MnSiN2 (space group Cm) by DFT-r2SCAN → total magnetic moment per atom 0.0 μB per atom
calcium iron selenide CaFe2Se4 (space group I4_1/amd, tetragonal) by AM05 → total magnetic moment per atom 0.0 μB per atom
BaCoOS (space group Cmcm, orthorhombic), uniaxial [010] strain of +2.25% by WC → total magnetic moment per atom 0.7 μB per atom
FePtNi2 (space group P-3m1) by AM05 → total magnetic moment per atom 1.1 μB per atom
NiBr2, sheet, +2% uniaxial strain in its plane, at right angles to a shortest lattice vector, other dimensions held by DFT-PBEsol → total magnetic moment per atom 0.7 μB per atom
Fe4Pd2AlBi intermetallic (space group R3m, rhombohedral) by r²SCAN+rVV10 → total magnetic moment per atom 1.4 μB per atom
calcium vanadium oxide CaV4O7 (space group C2/c, monoclinic) by DFT-r2SCAN → total magnetic moment per atom 0.7 μB per atom
cesium chromium oxide CsCr2O6 (space group Fd-3m, cubic), with the lattice vectors of CsMo2O6 by DFT (LDA) → total magnetic moment per atom 0.1 μB per atom